LDA predicts that WMoN in R3m has a density of electronic states g(E) within roughly 0.2 eV on either side of the Fermi level of 0.535 states/eV per atom and a mean Fermi velocity ⟨v_F⟩ of 4.165 10⁵ m/s.
PBEsol gives WAl in Cmmm (on the lattice of NbAl) a density of electronic states g(E) within roughly 0.2 eV on either side of the Fermi level of 0.705 states/eV per atom and a mean Fermi velocity ⟨v_F⟩ of 6.064 10⁵ m/s.
MS2 predicts that Co2NiAl6 in P-3m1 has a density of electronic states g(E) within roughly 0.2 eV on either side of the Fermi level of 0.611 states/eV per atom.
PBE predicts that TiWO5 in Amm2 ((010)-plane biaxial strain: +1.5%) (remark: doubtful: the cell's symmetry or starting geometry may have kept it from a lower structure) has a density of electronic states g(E) within roughly 0.2 eV on either side of the Fermi level of 0.087 states/eV per atom.
LAK gives Zr2Ag in I4/mmm a density of electronic states g(E) within roughly 0.2 eV on either side of the Fermi level of 0.519 states/eV per atom and a mean Fermi velocity ⟨v_F⟩ of 4.501 10⁵ m/s.
optB88-vdW gives Sn2TaSe3Te3 in P3m1 a density of electronic states g(E) within roughly 0.2 eV on either side of the Fermi level of 0.610 states/eV per atom.
r2SCAN predicts that hcp Y (under 4 GPa) has a density of electronic states g(E) within roughly 0.2 eV on either side of the Fermi level of 1.776 states/eV per atom and a mean Fermi velocity ⟨v_F⟩ of 2.881 10⁵ m/s.
PBEsol gives CoNiCuGa in F-43m a density of electronic states g(E) within roughly 0.2 eV on either side of the Fermi level of 1.213 states/eV per atom, a mean Fermi velocity ⟨v_F⟩ of 2.294 10⁵ m/s, a spin polarization P close to the Fermi level of -58.64 % and a max. atomic spin moment m_s of 0.840 μ_B.
rVV10 gives Cd3NiO4 in I4mm (remark: doubtful) a density of electronic states g(E) within roughly 0.2 eV on either side of the Fermi level of 0.106 states/eV per atom.
PBEsol predicts that Li2Cd2NP in R3m (+1.5% shear strain between [0001] and [11-20]) has a density of electronic states g(E) within roughly 0.2 eV on either side of the Fermi level of 0.056 states/eV per atom, a strain energy of 0.466 meV/atom and a shearing stress (τ) of 0.640 GPa.
revTPSS predicts that WO2 in I4_1/amd has a density of electronic states g(E) within roughly 0.2 eV on either side of the Fermi level of 0.286 states/eV per atom.
r2SCAN gives rock-salt InSb in Fm-3m (+1% uniaxial strain along [111], other dimensions held) (remark: doubtful: the k-mesh, or the interpolation on it, may be too coarse) a density of electronic states g(E) within roughly 0.2 eV on either side of the Fermi level of 0.615 states/eV per atom and a mean Fermi velocity ⟨v_F⟩ of 9.697 10⁵ m/s.
LAK predicts that Nb3W2Mo in P3m1 has a density of electronic states g(E) within roughly 0.2 eV on either side of the Fermi level of 0.702 states/eV per atom.
PBEsol predicts that LaFeSi in P4/nmm (-4.5% axial strain along [001] at fixed cross-section) has a density of electronic states g(E) within roughly 0.2 eV on either side of the Fermi level of 0.843 states/eV per atom, a strain energy of 10.23 meV/atom and a uniaxial stress (tension positive) of -4.258 GPa.
AM05 gives BaMg2Pb2 in P4/nmm ((001) plane strained biaxially by +1.5%, remaining dimensions unchanged) (remark: doubtful) a density of electronic states g(E) within roughly 0.2 eV on either side of the Fermi level of 0.277 states/eV per atom.
PBE predicts that TaNb2N3 in P-3m1 has a density of electronic states g(E) within roughly 0.2 eV on either side of the Fermi level of 0.454 states/eV per atom.